{"compound": "ordered Y2Si2.5Ge0.5", "space_group": "No. 12", "method": "r²SCAN", "shortest Si–X distance (X in the first shell) [Å]": 2.403, "longest Si bond length in the first coordination shell [Å]": 3.015}